At the DD-RSH-CAM level, chalcopyrite magnesium silicon nitride (+1% (001) biaxial strain) shows a theoretical band gap of 5.74 eV. When unstrained MgSiN2 (Pna21) is measured, the band gap is 5.6 eV (X-ray emission and absorption).